First-principles data

formula, case, functional, remark, result
low-density amorphous structure of InGaZnO4 at 5.24 grams per cubic centimetre, "Zn atom (bonded to 3 O at 1.85 to 1.91 Å), defect-free quenched configuration #1", r2SCAN with semicore states, such values missed their lab check; a learned potential made the glass, ⁶⁷Zn NQCC (C_Q) 54.0 MHz
amorphous 3:1:2 indium-gallium-zinc oxide, "Zn atom (bonded to 4 O; 3.82 Å from the defect) at an O vacancy (charge +2; the missing O was bonded to 3 In and 1 Zn; nearest metals Zn at 1.9 Å, In at 2.3 Å, In at 2.4 Å, In at 2.6 Å and In at 3.4 Å)", LAK on r2SCAN geometries, such values missed their lab check; a learned potential made the glass; includes a lasting rearrangement of the glass, ⁶⁷Zn NQCC (C_Q) 35.5 MHz
amorphous In-Zn oxide (In:Zn = 1:5), "Zn atom (bonded to 4 O; 2.56 Å from the defect) at interstitial H (charge +1; as a hydroxyl; nearest metals Zn at 2.4 Å, Zn at 2.5 Å, Zn at 2.6 Å, Zn at 2.6 Å and Zn at 2.7 Å)", HSE06 on r2SCAN geometries, such values missed their lab check; a learned potential made the glass; includes a lasting rearrangement of the glass, ⁶⁷Zn NQCC (C_Q) 29.6 MHz
amorphous 3:2:1 indium-gallium-zinc oxide, "Zn atom (bonded to 4 O; 1.68 Å from the defect) at an O vacancy (charge 0; the missing O was bonded to 2 In, 1 Ga and 1 Zn; nearest metals Zn at 1.7 Å, Ga at 1.7 Å, In at 2.6 Å, In at 3.0 Å and In at 3.7 Å)", HSE06 on r2SCAN geometries, "such values missed their lab check; a learned potential made the glass; the sign means little, as η is near 1", ⁶⁷Zn NQCC (C_Q) -13.2 MHz
amorphous 1:1:2 indium-gallium-zinc oxide, "Zn atom (bonded to 3 O; 3.09 Å from the defect) at an O vacancy holding one H (charge -1; as H on metal; the missing O was bonded to 1 In, 1 Ga and 2 Zn; nearest metals Zn at 2.1 Å, In at 2.3 Å, Zn at 2.3 Å, Ga at 2.5 Å and Ga at 3.4 Å)", LAK on r2SCAN geometries, "such values missed their lab check; a learned potential made the glass; metals trap two of the electrons, and in HSE06 such forms are almost never as stable as charge +1; includes a lasting rearrangement of the glass", ⁶⁷Zn NQCC (C_Q) 54.2 MHz
amorphous 1:3:2 indium-gallium-zinc oxide, "Zn atom (bonded to 4 O at 1.89 to 2.06 Å), defect-free quenched configuration #2", HSE06 on r2SCAN geometries, such values missed their lab check; a learned potential made the glass, ⁶⁷Zn NQCC (C_Q) -20.6 MHz
amorphous oxide of Ga and Zn in the atomic ratio 1:5, "Zn atom (with a share of the trapped electrons; neighbours O at 1.96 and 2.07 Å; nearest metal Zn at 2.41 Å; 3.46 Å from the defect) at interstitial H (charge -1; as a hydroxyl; nearest metals Zn at 2.5 Å, Zn at 2.5 Å, Zn at 2.6 Å, Zn at 2.6 Å and Zn at 3.1 Å)", LAK on r2SCAN geometries, "such values missed their lab check; a learned potential made the glass; metals trap two of the electrons, and in HSE06 such forms are almost never as stable as charge +1; includes a lasting rearrangement of the glass", ⁶⁷Zn NQCC (C_Q) 40.2 MHz; asymmetry parameter η of the electric field gradient tensor 0.51
amorphous In-Ga-Zn oxide (In:Ga:Zn = 1:1:4), "Zn atom (bonded to 5 O; 2.35 Å from the defect) at interstitial H (charge +1; as a hydroxyl; nearest metals Zn at 2.3 Å, Zn at 2.4 Å, Zn at 2.4 Å, In at 2.5 Å and Zn at 2.6 Å)", LAK on r2SCAN geometries, "such values missed their lab check; a learned potential made the glass; includes a lasting rearrangement of the glass; the sign means little, as η is near 1", ⁶⁷Zn NQCC (C_Q) 12.6 MHz
amorphous 1:3:6 indium-gallium-zinc oxide, "Zn atom (bonded to 4 O at 1.92 to 2.02 Å), defect-free quenched configuration #2", HSE06 on r2SCAN geometries, "such values missed their lab check; a learned potential made the glass; the sign means little, as η is near 1", ⁶⁷Zn NQCC (C_Q) -17.5 MHz
amorphous oxide of In and Zn in the atomic ratio 1:3, "Zn atom (bonded to 4 O; 2.62 Å from the defect) at interstitial H (charge +1; as a hydroxyl; nearest metals Zn at 2.3 Å, Zn at 2.4 Å, Zn at 2.5 Å, Zn at 2.6 Å and Zn at 2.7 Å)", r2SCAN, such values missed their lab check; a learned potential made the glass, ⁶⁷Zn NQCC (C_Q) 17.2 MHz; asymmetry parameter η of the electric field gradient tensor 0.48
amorphous In-Ga-Zn oxide (In:Ga:Zn = 3:1:1), "Zn atom (bonded to 5 O; 2.55 Å from the defect) at interstitial H (charge +1; as a hydroxyl; nearest metals Zn at 2.5 Å, In at 2.7 Å, Zn at 2.7 Å, In at 2.8 Å and Zn at 2.8 Å)", HSE06 on r2SCAN geometries, such values missed their lab check; a learned potential made the glass, ⁶⁷Zn NQCC (C_Q) -11.6 MHz
amorphous In-Ga-Zn oxide (In:Ga:Zn = 5:1:3), "Zn atom (neighbours O at 1.93, 1.94 and 2.02 Å; H at 1.65 Å; nearest metal Zn at 2.99 Å; 1.65 Å from the defect) at an O vacancy holding one H (charge -1; as H on metal; the missing O was bonded to 1 Ga and 2 Zn; nearest metals Zn at 2.0 Å, Zn at 2.0 Å, Ga at 2.1 Å, In at 2.6 Å and Ga at 3.3 Å)", r2SCAN, "such values missed their lab check; a learned potential made the glass; metals trap two of the electrons, and in HSE06 such forms are almost never as stable as charge +1", ⁶⁷Zn NQCC (C_Q) -18.5 MHz; asymmetry parameter η of the electric field gradient tensor 0.53
amorphous In-Zn oxide (In:Zn = 1:1), "Zn atom (bonded to 4 O; to 5 O without the defect; 2.28 Å from the defect) at an O vacancy holding two H (charge +2; as one H on metal and a hydroxyl; the missing O was bonded to 3 In and 1 Zn; nearest metals Zn at 1.9 Å, In at 2.2 Å, In at 2.2 Å, In at 2.7 Å and Zn at 3.3 Å)", HSE06 on r2SCAN geometries, such values missed their lab check; a learned potential made the glass; the structure isn't a minimum in HSE06, ⁶⁷Zn NQCC (C_Q) -18.8 MHz
amorphous oxide of Ga and Zn in the atomic ratio 2:1, "Zn atom (bonded to 4 O at 1.90 to 2.03 Å), defect-free quenched configuration #1", HSE06 on r2SCAN geometries, such values missed their lab check; a learned potential made the glass, ⁶⁷Zn NQCC (C_Q) 32.0 MHz
amorphous 1:2:1 indium-gallium-zinc oxide, "Zn atom (bonded to 5 O; 3.71 Å from the defect) at interstitial H (charge -1; as a hydroxyl; nearest metals In at 2.5 Å, In at 2.6 Å, In at 2.6 Å, Ga at 2.9 Å and In at 3.0 Å)", HSE06 on r2SCAN geometries, "such values missed their lab check; a learned potential made the glass; it may ionize in a larger cell; metals trap two of the electrons, and in HSE06 such forms are almost never as stable as charge +1; includes a lasting rearrangement of the glass", ⁶⁷Zn NQCC (C_Q) -13.1 MHz
amorphous 1:4:1 indium-gallium-zinc oxide, "Zn atom (bonded to 5 O; 3.76 Å from the defect) at interstitial H (charge +1; as a hydroxyl; nearest metals Ga at 2.5 Å, In at 2.7 Å, Ga at 2.8 Å, In at 3.1 Å and Ga at 3.2 Å)", LAK on r2SCAN geometries, "such values missed their lab check; a learned potential made the glass; the sign means little, as η is near 1", ⁶⁷Zn NQCC (C_Q) -26.3 MHz
amorphous 4:1:1 indium-gallium-zinc oxide, "Zn atom (bonded to 4 O at 1.95 to 2.03 Å), defect-free quenched configuration #2", HSE06 on r2SCAN geometries, such values missed their lab check; a learned potential made the glass, ⁶⁷Zn NQCC (C_Q) -16.9 MHz
amorphous 4:2:3 indium-gallium-zinc oxide, "Zn atom (bonded to 4 O at 1.86 to 2.02 Å), defect-free quenched configuration #2", r2SCAN, such values missed their lab check; a learned potential made the glass, ⁶⁷Zn NQCC (C_Q) -27.3 MHz; asymmetry parameter η of the electric field gradient tensor 0.74
amorphous 5:1:6 indium-gallium-zinc oxide, "Zn atom (bonded to 4 O at 1.90 to 2.06 Å) (the higher in coupling of 2 such), defect-free quenched configuration #2", r2SCAN with semicore states, such values missed their lab check; a learned potential made the glass, ⁶⁷Zn NQCC (C_Q) 21.5 MHz